Simulation summary

| Compound | Symmetry | Case | Functional | Remark | Result |
|---|---|---|---|---|---|
| a-GaZnO (Ga:Zn = 5:1) | - | O atom (neighbours Ga at 1.86 Å (which has 4 O), Ga at 1.89 Å (4 O), Zn at 1.99 Å (4 O); 2.47 Å from the defect) at an O vacancy (charge +2; the missing O was bonded to 2 Ga and 1 Zn; nearest metals Zn at 2.1 Å, Ga at 2.4 Å, Ga at 2.6 Å, Ga at 2.9 Å and Ga at 3.2 Å) | r2SCAN with half a core hole | such values missed their lab check; a learned potential made the glass | shift of the onset of the O K-edge absorption (relative to the same atom without the defect) -0.10 eV; shift of the centroid of the O K-edge absorption (relative to the same atom without the defect) -0.40 eV |
| cubic diamond (C) | - | nitrogen–tin defect pair (N(C)–Sn(C)), in its lowest form at each charge | r2SCAN | - | transition level above valence band (+1/0) 2.83 eV; pressure coefficient of the transition level's height above the valence band (+1/0) 11 meV/GPa; pressure coefficient of the transition level's depth below the conduction band (+1/0) -5 meV/GPa |
| amorphous ZrF4 | - | reaction Zr* + 4 F* + Ga(NMe2)3(g) → Zr vacancy + ZrF3(NMe2)(g) + GaF(NMe2)2(g) at a top Zr atom (originally bonded to 6 F), 1.39 nm² cell | RPBE//r2SCAN+rVV10 | r2SCAN+rVV10 missed its lab check on which materials etch; one site of one small amorphous model | overall reaction energy per atom removed 1.62 eV |
| MgAl2O4 spinel | Fd-3m | Ca on Al's site | r2SCAN with HSE06 band edges + a polaron self-interaction correction | this method missed its lab check on levels | zero phonon line (electron capture at charge 0) 5.50 eV; relaxation energy (electron capture at charge 0) 1.13 eV; mean phonon energy (electron capture at charge 0) 76 meV; lower bound on the Huang Rhys factor (electron capture at charge 0) 14.9; classical barrier to nonradiative capture (electron capture at charge 0) 4.22 eV; emission width at 300 K (electron capture at charge 0) 0.73 eV |
| InGaZnO4 (amorphous, low density, 4.75 g/cm³) | - | random O atom, defect-free | r2SCAN with a full core hole | such values missed their lab check; a learned potential made the glass | centroid of the O K-edge absorption (over 528 to 548 eV, with 1 eV broadening, calibrated to ZnO's measured peak, mean over the 3 sites where it's bonded to 2 In, 1 Ga and 1 Zn) 538.49 eV; centroid of the O K-edge absorption (over 528 to 548 eV, with 1 eV broadening, calibrated to ZnO's measured peak, mean over the 4 sites where it's bonded to 2 In and 1 Zn) 538.28 eV; centroid of the O K-edge absorption (over 528 to 548 eV, with 1 eV broadening, calibrated to ZnO's measured peak, mean over the 6 sites where it's bonded to 1 In and 2 Ga) 538.63 eV; centroid of the O K-edge absorption (over 528 to 548 eV, with 1 eV broadening, calibrated to ZnO's measured peak, mean over the 14 sites where it's bonded to 1 In, 1 Ga and 1 Zn) 538.60 eV; centroid of the O K-edge absorption (over 528 to 548 eV, with 1 eV broadening, calibrated to ZnO's measured peak, mean over the 4 sites where it's bonded to 1 In, 1 Ga and 2 Zn) 538.44 eV; centroid of the O K-edge absorption (over 528 to 548 eV, with 1 eV broadening, calibrated to ZnO's measured peak, mean over the 4 sites where it's bonded to 1 In and 2 Zn) 538.46 eV |
| amorphous phase of In-Ga-Zn-O with 1:3:6 cation stoichiometry | - | H atom (neighbours Zn at 1.73 Å (which has 3 O), In at 1.88 Å (5 O); nearest O at 2.55 and 2.67 Å) at an O vacancy with one H 2.3 Å away (charge -1; as H on metal; the missing O was bonded to 1 Ga and 3 Zn; the metals nearest to the vacant site are Ga at 1.5 Å, Zn at 1.7 Å, Zn at 1.7 Å, Zn at 2.6 Å and In at 3.4 Å) | LAK on r2SCAN geometries | such values missed their lab check, which had only other elements; a learned potential made the glass; metals trap two of the electrons, and in HSE06 such forms are almost never as stable as charge +1 | quadrupole coupling C_Q of ²H 0.065 MHz; field-gradient asymmetry η 0.09 |
| 4H-SiC | P63mc | N on C's site next to Ti on Si's site, 4H polytype, charge 0, spin 1/2, on the hexagonal site of C and the quasi-cubic site of Si, about Cs symmetry, nucleus: Si with 4 C at 1.83 to 1.90 Å, 3.11 Å from the atom with the most spin, mean of 2 alike | PBEsol on HSE06 geometries | rough, as it's sensitive to the k-mesh; the isotropic part lacks core polarization | isotropic ²⁹Si hyperfine coupling a -46.5 MHz; axial ²⁹Si hyperfine coupling b (A∥ = a + 2b) -1.44 MHz |
| TiN(111) with a complete NH monolayer at the would-be N positions | - | C atom (in C6H18N3Ti; bonded to 2 H, N and C; one of 2 alike) of the adsorbed product of the step N-Ti(NEtMe)3* + NH3 → N-Ti(NH2)(NEtMe)2* + HNEtMe (earlier: Ti(NEtMe)4 binds at N-H and loses NEtMe as HNEtMe), coverage 1.08 per nm² | PBEsol ΔSCF on r2SCAN+rVV10 geometries | its lab check passed, but had no case like this; an idealized termination; the product may have lower forms; the hole is probably overscreened in this small cell | core-level C 1s binding energy (from the Fermi level, calibrated to one measured line) 286.12 eV |
| the aqueous half-reaction [WO2F2(OH)(H2O)]⁻ + e⁻ ⇌ [WOF2(OH)3]²⁻ | - | - | ωB97M-V/SMD//B3LYP-D4 with 12 explicit outer waters | the method's mean absolute error on like measurements is 0.19 V | standard reduction potential vs SHE -0.70 V |
| bare anatase TiO2(101) | - | O atom (bonded to H and C; donating an H bond to O) of intact adsorbed acetic acid, coverage 0.86 per nm² | r2SCAN ΔSCF on r2SCAN+rVV10 geometries | not checked against measurements | core-level O 1s binding-energy shift (relative to O bonded to H and C in gaseous AcOH) -1.15 eV; initial-state part of the O 1s shift (relative to O bonded to H and C in gaseous AcOH) 0.68 eV; final-state (screening) part of the O 1s shift (relative to O bonded to H and C in gaseous AcOH) -1.83 eV |
| a-HfO2 (6.7 OH/nm²) | - | surface Hf atom (bonded to 6 O, and to N of the adsorbate; 3.2 Å below the adsorbate-free surface's top heavy atom) beside intact adsorbed MeNH2, coverage 0.84 per nm² | HSE06 ΔSCF on r2SCAN+rVV10 geometries | its lab check passed, but had no case like this; one small patch, and a learned potential made the glass; its calibration, in a metal, may not carry over; less sure for a transition metal in a compound | core-level Hf 4f7/2 binding energy (from the vacuum level of the adsorbate-free surface, calibrated to one measured line) 20.72 eV |
| (101)-oriented α-cristobalite SiO2 with surface concentrations of 2.4 × 10¹⁴ OSi(CH3)3/cm² and 2.4 × 10¹⁴ OH/cm² | - | intact adsorbed ZnEt2, coverage 0.61 per nm² | r2SCAN on r2SCAN+rVV10 geometries | one of several forms of this termination | shift of the vacuum level by the adsorbate (relative to the adsorbate-free surface) 0.15 eV |
| single Cl atom on free-standing graphene, divacancy with 4 rim C → N substitutions | - | - | transition-state theory on r2SCAN+rVV10 | not checked against measurements; a lower site may be missing; the atom probably desorbs more easily than it passes; rough, by a factor of ten or more; no tunnelling | log10 of the rate of crossing the barrier through the sheet in s⁻¹ (from where it lands, 25 °C) -40.3; log10 of the prefactor for crossing the barrier through the sheet in s⁻¹ (from where it lands, 25 °C) 11.3; log10 of the rate of crossing the barrier through the sheet in s⁻¹ (from where it lands, 400 °C) -11.5; log10 of the prefactor for crossing the barrier through the sheet in s⁻¹ (from where it lands, 400 °C) 11.3 |
| clean GaN(10-10) | - | surface N atom (bonded to 3 Ga, and to Si of the adsorbate; 0.1 Å above the adsorbate-free surface's top heavy atom) beside reacted SiH(NMe2)3 (split into C4H13N2Si (on Ga and N) and C2H6N (on Ga)), coverage 1.01 per nm² | HSE06 ΔSCF on r2SCAN+rVV10 geometries | its lab check passed, but had no case like this; other products may be lower | core-level N 1s binding energy (from the vacuum level of the adsorbate-free surface, calibrated to one measured line) 402.32 eV; core-level N 1s binding-energy shift (relative to the substrate's own line) 0.53 eV |
| amorphous SiBCN network in which 8% of the atoms are hydrogen (simulation cell Si28B24N54C8H10) | - | reaction Si-N + CH3OH → Si-OCH3 + H-N of one molecule with one Si-N bond, at one 1.75 Å bond picked as typical, with the attacked Si bonded to 4 N, and the leaving N to 3 Si at angles of 99° and 125° to the bond, in the product | r2SCAN+rVV10 | the glass is a bond-switching model; other bonds change too; the attacked bond doesn't fully break | Bader charge of the attacked Si 3.10 e; Bader charge of the leaving N -1.95 e; Bader charge of the molecule's O -1.39 e; Bader charge of the transferred H 0.35 e |
| interstitial B at the Σ5 (310)[001] symmetric tilt grain boundary in fluorite CoSi2 | - | most stable interstitial site, one solute atom per 0.89 nm² | r2SCAN | not checked against measurements; it's nearly two separate defects in one place | segregation energy from its most stable form, which pushes one Co off its site into an interstice, in bulk CoSi2 (negative if bound) -1.08 eV |
| unpassivated clean InP(110) surface | - | neutral Cd atom on In's site, 1.47 nm² cell | r2SCAN+rVV10 | this method missed its lab check | segregation energy from the sixth atomic layer to the top atomic layer (negative if favourable) -0.34 eV; segregation energy from the sixth atomic layer to the second atomic layer (negative if favourable) -0.01 eV; segregation energy from the sixth atomic layer to the third atomic layer (negative if favourable) -0.04 eV; segregation energy from the sixth atomic layer to the fourth atomic layer (negative if favourable) -0.01 eV |
| amorphous In-Ga-Zn oxide (In:Ga:Zn = 1:2:1) | - | Zn atom (bonded to 4 O; 2.10 Å from the defect) at an O vacancy with one H 3.3 Å away (charge -1; as H on metal; the missing O was bonded to 2 Ga and 1 Zn; the metals nearest to the vacant site are In at 1.5 Å, Ga at 1.8 Å, Zn at 2.1 Å, In at 3.2 Å and Ga at 3.3 Å) | r2SCAN | not checked against measurements; a learned potential made the glass; metals trap two of the electrons, and in HSE06 such forms are almost never as stable as charge +1; without the cell's charged background, about 0.2 eV higher per unit of positive charge; with the core hole its sign may differ | initial-state Zn 1s binding-energy shift (relative to its element's mean in the defect-free film) 0.11 eV; initial-state Zn 1s binding-energy shift (relative to the same atom without the defect) 0.15 eV |
| Cu | Fm-3m | substrate-free layer, 1.07 nm thick, parallel to the (100) plane, 6 atomic layers, with 7.8 Cl atoms/nm² adsorbed in an ordered layer on the top face, 300 K, current along [001] | PBEsol on rescaled r2SCAN geometries | not checked against measurements | ballistic conductance per width 8.96 G₀/nm; ballistic conductance per cross-sectional area 0.650 ×10¹⁵ S/m²; ratio to the bulk's ballistic conductance per area 0.581; ratio to the bulk's conductivity (at the same constant relaxation time) 0.465; ratio to the clean film's ballistic conductance (along the same crystal direction) 0.632 |
| amorphous phase of In-Ga-Zn-O with 1:3:2 cation stoichiometry | - | O atom (bonded to 1 Ga and 3 Zn; 3.96 Å from the defect) at an O vacancy (charge +2; the missing O was bonded to 2 Ga and 1 Zn; nearest metals Ga at 1.9 Å, Zn at 2.6 Å, Ga at 2.6 Å, Ga at 3.3 Å and Zn at 3.4 Å) | HSE06 on r2SCAN geometries | such values missed their lab check; a learned potential made the glass | quadrupole coupling C_Q of ¹⁷O 3.88 MHz |
| amorphous In-Ga-Zn oxide (In:Ga:Zn = 3:1:1) | - | In atom (bonded to 5 O; 2.36 Å from the defect) at an O vacancy holding two H (charge +2; as one H on metal and a hydroxyl; the missing O was bonded to 3 In and 1 Zn; nearest metals In at 2.1 Å, In at 2.2 Å, Zn at 2.7 Å, In at 2.7 Å and Zn at 2.9 Å) | r2SCAN | such values missed their lab check, which had only other elements; a learned potential made the glass | quadrupole coupling C_Q of ¹¹⁵In -277 MHz; field-gradient asymmetry η 0.40 |
| IrSi | Pnma | Ru impurity, rich limits set by the pure elements or spontaneous vacancies, ignoring other compounds | PBEsol on r2SCAN geometries | the same calculation in r2SCAN missed its lab check; this route is in doubt | equilibrium activation energy of diffusion by Ir vacancies, from its most stable site (Ir-rich) 4.72 eV; equilibrium activation energy of diffusion by Ir vacancies, from its most stable site (Si-rich) 3.26 eV |
| complex of WH(O)2Cl with Al(CH3)2Cl formed when WO2Cl2 and AlH(CH3)2 exchange ligands in the gas phase | - | singlet | PBE0-D3(BJ)//ωB97X-D3(BJ) | not checked against measurements | enthalpy at 298 K relative to the separated reactants -161.1 kJ/mol |
| SiCl4 on Si-terminated PtSi(011) (cell axes b < a < c) pre-covered with 5.1 Cl/nm² | - | 1.58 nm² cell | rev-vdW-DF2 | - | net Bader charge on the adsorbate 0.00 e; work function change on adsorption 0.01 eV; highest harmonic wavenumber of the adsorbate 592 cm-1 |